Computed values

Within r2SCAN meta-GGA, ordered SrSe0.75S0.25 (space group No. 166) is found to have a shear modulus of 31 GPa and a modulus of elasticity of 76 GPa. Within G₀W₀@r2SCAN, Ni5Ge (space group No. 67) is found to have a G0W0 electron lifetime at 2 eV of 4.8 fs, an electron λ_inel (2 eV, G₀W₀) of 3.6 nm, an electron λ_inel (5 eV, G₀W₀) of 1.2 nm, a quasihole lifetime at 2 eV from one-shot GW of 1.8 fs and a G0W0 hole inelastic mean free path at 2 eV of 0.1 nm.